DFT results

Task: estimate the MACE-MPA-0 (machine-learned potential) result for Cd2PI (R-3m).
Answer: min. optical phonon freq. at Γ (imag. as negative) 16.95 cm-1

Q: What does LDA give for ordered Ga0.25Al0.75N (P3m1) (under uniaxial strain of +1.6% in the [0001] direction, other dimensions fixed)?
A: The min. optical phonon freq. at Γ (imag. as negative) is 131.2 cm-1.

Q: What does PET-MAD-S 1.6 (machine-learned potential) give for SiGe (P3m1) (-1% biaxial strain in the (10-10) plane)?
A: The min. optical phonon freq. at Γ (imag. as negative) is 65.02 cm-1.

Q: What does PET-MAD-S 1.6 (machine-learned potential) give for GaZnHgAs2 (P2/m)?
A: The min. optical phonon freq. at Γ (imag. as negative) is -35.07 cm-1.